{"compound": "intermetallic V3Cu", "space_group": "Cmmm", "system": "under 20 GPa", "method": "PBEsol", "cell volume per atom [Å3/atom]": 11}
{"compound": "ZnLa2N2", "space_group": "I4/mmm", "system": "on the lattice of MgLa2N2", "method": "r²SCAN", "average DOS within approximately ±0.2 eV of the Fermi level [states/eV per atom]": 0.281, "direction-averaged Drude plasma frequency [eV]": 3.383, "basal-plane Drude plasma energy ħω_p [eV]": 2.592, "c-axis Drude plasma frequency [eV]": 4.572, "product of resistivity and electron mean free path, averaged over directions [10⁻¹⁶ Ω m²]": 24.69, "basal-plane ρλ [10⁻¹⁶ Ω m²]": 36.48}
{"compound": "yttrium ruthenium gallium silicide (YRu2GaSi)", "space_group": "I4mm", "method": "PBEsol", "room-temperature resistivity [μΩ·cm]": 46}
{"compound": "potassium lithium copper bromide (KLiCu2Br4)", "space_group": "I222", "method": "vdW-DF3-opt2", "formation energy [eV atom⁻¹]": -1.1}